Calculated properties

Q: What does harmonic transition-state theory on RPBE//rev-vdW-DF2 give for the reaction EtCpH* → (EtCp)* + H* on Al/Ru-terminated RuAl(110) (EtCpH: 1-ethylcyclopentadiene)?
A: The base-10 logarithm of the forward reaction rate constant in s⁻¹ at 200 °C is 7.7, the base-10 logarithm of the forward reaction rate constant in s⁻¹ at 300 °C is 8.6, the base-10 logarithm of the forward reaction rate constant in s⁻¹ at 400 °C is 9.2, the common logarithm of the rate constant of the back reaction in s⁻¹ per site, at 300 °C and unit coverages is 4.6 and the log10 of the reactive sticking probability at 300 °C is -6.0.

Q: What does DD-RSH-CAM give for Ce on the Li site (Ce_Li) in ferroelectric TaLiO3 (space group R3c, rhombohedral) (remark: not checked against measurements)?
A: The zero-phonon transition energy for hole capture by the q = +2 defect is 3.74 eV, the relaxation energy for hole capture in charge state +2 is 1.17 eV, the average phonon energy for hole capture in charge state +2 is 71 meV, the lower bound on the HR factor for hole capture at charge +2 is 16.4, the classical activation barrier to radiationless hole capture at a centre of charge +2 is 1.43 eV and the PL peak position for radiative hole capture by the +2 charge state is 2.58 eV.

Q: What does PBEsol on HSE06 geometries give for the F–Nb complex (F_i–Nb_Zr) in baddeleyite (ZrO2) (q = +1, S = 1/2, approximately C1 symmetry) (remark: a lower, rearranged state exists)?
A: The spin population summed over all F atoms is 0.10 electrons, the spin population summed over all Nb atoms is 0.00 electrons, the spin population summed over all O atoms is 0.91 electrons and the spin population summed over all Zr atoms is -0.01 electrons.

Task: estimate the ωB97M-V/C-PCM//B3LYP-D4 result for Zn-O bond cleavage in Zn(OH)(H2O)2-OIn(OH)2(H2O) (a cluster model for In, Ga, Zn or Sn oxides such as IGZO or ITO) by aqueous HF (3 additional explicit water molecules, 1 M etchant, pathway in which the metal first binds the incoming group) (remark: this method missed its lab check; includes the metal's uptake of water; the metal may hold too few waters; forms with a further bridge, which can be much lower, were left out).
Answer: G(reactant complex) − G(separated reactants) at 25 °C -52.7 kJ/mol, activation free energy from the separated reactants to the first transition state (Zn–F bond formation) at 25 °C -31.6 kJ/mol, relative free energy of the pre-cleavage intermediate carrying a new non-aqua ligand on the metal (25 °C, sum of isolated reactants set to zero) -61.4 kJ/mol, free-energy barrier height of TS2 vs. free reactants (Zn–O made, Zn–O broken), 25 °C -23.1 kJ/mol and free energy of the product complex with respect to the isolated reactants at 25 °C -47.6 kJ/mol